Simulation summary

- Sc2RuGe2 (space group P4/mbm): r2SCAN heat of formation -0.85 eV per atom